Simulation summary

Within r²SCAN+rVV10//rev-vdW-DF2, the reaction 8 NiSi2(s) + Ni(PF3)4(g) → 9 NiSi(s) + 4 SiP(s) + 3 SiF4(g) (remark: this method missed its lab check, putting depositions too far uphill) is found to have an electronic reaction energy of -9.83 eV, a reaction free energy with each gas at 1 bar (200 °C) of -11.04 eV, a reaction free energy with each gas at 1 bar (300 °C) of -11.26 eV and a reaction free energy with each gas at 1 bar (400 °C) of -11.47 eV. a Si dangling bond (backed by three N) near the interface of SiO2 on Si3N4 (model 2) (a-Si<sub>3</sub>N<sub>4</sub> side of interface 1, d = 5.4 Å) was studied in DFT (r2SCAN) (remark: one site in one model; the defect moves or rebonds away from this site; the same calculation in HSE06 missed its lab check), where its transition level above valence band of amorphous Si3N4 (+1/-1) equals 0.86 eV. Within HSE06 (relaxed in HSE06), the F dopant at the O site of amorphous In-Zn-O with cation ratio In:Zn = 1:5 (at the oxygen site with four zinc nearest neighbours at 1.94, 1.94, 1.96 and 1.96 Å prior to defect formation) (remark: a learned potential made the glass; not checked against measurements; one site in one model; includes a lasting rearrangement of the glass) is found to have a transition level below conduction band (+1/-1) of -0.68 eV. Within r²SCAN+rVV10, Mo(NtBu)2(NMe2)2 adsorbed on bare Cu2O(111) (coverage 0.81 per nm², intact) (remark: not checked against measurements) is found to have an adsorption energy (negative if bound) of -3.56 eV.